At the r2SCAN-D4//ωB97X-D3(BJ) level, the gas-phase dissociative ionization e⁻ + SiMe(NMe2)3 → Si(NMe2)3⁺ + CH3 + 2 e⁻ (remark: not checked against measurements) shows a thermochemical threshold at 0 K of 8.58 eV.
At the PBE0-D3(BJ)//ωB97X-D3(BJ) level, dissociative electron ionisation of isolated AlCl2(NCO) (products: AlCl2, NCO⁺, 2 e⁻) (remark: not checked against measurements) shows a thermochemical threshold at 0 K of 16.75 eV.
According to r2SCAN-D4//ωB97X-D3(BJ), the gas-phase ion-pair formation e⁻ + MoO2 → MoO⁺ + O⁻ + e⁻ (remark: not checked against measurements; a ground state's spin is unsure) has a thermochemical threshold at 0 K of 12.74 eV.
According to r2SCAN-D4//ωB97X-D3(BJ), the gas-phase dissociative ionization e⁻ + Ni(OAc)2 → Ni(OAc) + OAc⁺ (rearranged) + 2 e⁻ (remark: not checked against measurements; a ground state's spin is unsure) has a thermochemical threshold at 0 K of 12.19 eV.
According to ωB97M-V//ωB97X-D3(BJ), the gas-phase ion-pair dissociation e⁻ + ZnClI → ZnI⁺ + Cl⁻ + e⁻ (remark: not checked against measurements) has a thermochemical threshold at 0 K of 9.03 eV.
According to CCSD(T)//ωB97X-D3(BJ), the gas-phase ion-pair formation e⁻ + EtCpH → C6H7⁺ (SMILES [CH2]C1=CC=CC1) + CH3⁻ + e⁻ (parent molecule: 1-ethylcyclopentadiene) (remark: not checked against measurements) has a thermochemical threshold at 0 K of 9.89 eV.
At the r2SCAN-D4//ωB97X-D3(BJ) level, dissociative electron ionisation of isolated BH2(SiH3) (products: BH2, SiH3⁺, 2 e⁻) (remark: not checked against measurements) shows a thermochemical threshold at 0 K of 11.74 eV.
At the PBE0-D3(BJ)//ωB97X-D3(BJ) level, the gas-phase electron-impact dissociative ionization e + HfCl3(OAc) → HfCl2(OAc)⁺ + Cl + 2e (remark: not checked against measurements) shows a thermochemical threshold at 0 K of 11.45 eV.
According to CCSD(T)//ωB97X-D3(BJ), the gas-phase electron-impact dissociative ionization e + GaHCl2 → GaHCl⁺ + Cl + 2e (remark: not checked against measurements) has a thermochemical threshold at 0 K of 11.88 eV.
At the B2GP-PLYP-D3(BJ)//ωB97X-D3(BJ) level, the gas-phase dissociative ionization e⁻ + dmap → (CH3)2NCH2C(O)CH3 + H⁺ + 2 e⁻ (parent molecule: 1-dimethylamino-2-propoxyl radical) (remark: not checked against measurements) shows a thermochemical threshold at 0 K of 14.04 eV.
According to PBE0-D3(BJ)//ωB97X-D3(BJ), the loss of Cl⁻ from TiF2Cl on gas-phase electron attachment to leave neutral TiF2 (remark: not checked against measurements) has a thermochemical threshold at 0 K of 1.23 eV.
According to PBE0-D3(BJ)//ωB97X-D3(BJ), the gas-phase ion-pair dissociation e⁻ + BCl2(OH) → BCl(OH)⁺ + Cl⁻ + e⁻ (remark: not checked against measurements) has a thermochemical threshold at 0 K of 8.70 eV.
At the PBE0-D3(BJ)//ωB97X-D3(BJ) level, the gas-phase ion-pair formation e⁻ + InMe2(OiPr) → InMe2⁺ + OiPr⁻ + e⁻ (remark: not checked against measurements) shows a thermochemical threshold at 0 K of 7.45 eV.
According to B2GP-PLYP-D3(BJ)//ωB97X-D3(BJ), the gas-phase ion-pair dissociation e⁻ + SiFBrI2 → SiFI2⁺ + Br⁻ + e⁻ (remark: not checked against measurements) has a thermochemical threshold at 0 K of 8.02 eV.
According to PBE0-D3(BJ)//ωB97X-D3(BJ), the loss of Cl⁻ from SiCl2(NH2) on gas-phase electron attachment to leave neutral SiCl(NH2) (remark: not checked against measurements) has a thermochemical threshold at 0 K of -0.66 eV.
According to PBE0-D3(BJ)//ωB97X-D3(BJ), the gas-phase electron-impact dissociative ionization e + C2F5 → C2F4⁺ + F + 2e (parent molecule: pentafluoroethyl radical) (remark: not checked against measurements) has a thermochemical threshold at 0 K of 12.85 eV.